DFT results

Q: What does vdW-DF2 give for vanadium-site Ru in cubic zirconium pyrovanadate (Pa$\bar{3}$) (sublattice concentration 1/8)?
A: The net spin magnetization integrated over the cell is 1 μ_B and the largest local magnetic moment (spin contribution) is 0.521 μ_B.

Task: estimate the v2-sregTM result for Pd$_2$IrLa$_3$Mg$_3$ (P$\bar{6}$2m).
Answer: mean density of states in a window of roughly ±0.2 eV centred on E$_F$ 0.680 states/eV per atom

Q: What does HSE06 give for a neutral Se-on-Pt antisite in a sheet of Pt$_2$MnSe$_6$ (27-atom host supercell)?
A: The electron affinity is 4.97 eV.

Task: estimate the HSE06 result for the (110) facet of CuSrGe (I4$_1$md) (film 4.6 angstroms in thickness).
Answer: vacuum work function 2.61 eV

Task: estimate the r2SCAN+D3(BJ) result for a sheet of Mo2SeTe3 (Pm) (3 layers) (remark: doubtful).
Answer: vacuum work function 4.52 eV

Q: What does HISS give for a sheet of TeAsCl?
A: The calculated largest spacing between adjacent energy levels near the Fermi level is 2.780 eV and the calculated ε(lowest unoccupied) − ε(highest occupied) is 2.780 eV.

Task: estimate the HSE06 result for a neutral P vacancy in PdSi$_3$P$_4$ (I$\bar{4}$2m) (32-atom supercell, elemental reference states) (remark: doubtful: it includes the strain energy of another functional's geometry).
Answer: defect formation energy 1.60 eV

Task: estimate the vdW-DF2 result for B19 PtMo.
Answer: volume 16.7 Å^3/atom

Task: estimate the PET-OMat-S (machine-learned potential) result for Ga$_4$IrCo$_3$ (Pmmm).
Answer: volume 12.7 Å^3/atom

Task: estimate the LDA+SOC result for NiCo$_2$Ta (R$\bar{3}$m).
Answer: mean density of states in a window of roughly ±0.4 eV centred on E$_F$ 0.867 states/eV per atom

Q: What does r2SCAN give for the (101) surface of La3W2N6 (I4/mmm) (7.8 Å film)?
A: The E$_{surf}$ is 1.34 J/m².

Task: estimate the PBEsol result for a (100) surface slab of SnPd$_2$Ti (film thickness ca. 8 Å, Miller indices {110} referred to the underlying tetragonal lattice).
Answer: lattice constant a 4.253 Å, length of lattice vector b 7.148 Å, average nearest-neighbor distance ⟨d$_{NN}$⟩ 2.698 Å and thickness d from the bottommost to the topmost atom 6.702 Å

Task: estimate the PBEsol result for In-site Ga in MnInCu$_2$Se$_4$ (I$\bar{4}$2m) (sublattice concentration 1/4).
Answer: mean density of states in a window of roughly ±0.4 eV centred on E$_F$ 0.332 states/eV per atom, spin polarisation in the vicinity of the Fermi level 73.21 %, net spin magnetization integrated over the cell 16 μ_B and largest local magnetic moment (spin contribution) 3.803 μ_B

Q: What does AM05 give for a neutral Ta-on-vanadium antisite in W$_4$VTa (P4/mmm) (24-atom supercell, elemental reference states) (remark: doubtful: it includes the strain energy of another functional's geometry)?
A: The defect formation energy is -0.14 eV.

Q: What does PET-OMat-S (machine-learned potential) give for TlNa$_2$PS$_4$ (I$\bar{4}$2m)?
A: The heat of formation is -0.73 eV/atom.

Task: estimate the HSE06 result for the (110) facet of AlIr$_2$Mo (P4/mmm) (film 4.0 angstroms in thickness).
Answer: mean density of states in a window of roughly ±0.2 eV centred on E$_F$ 0.611 states/eV per atom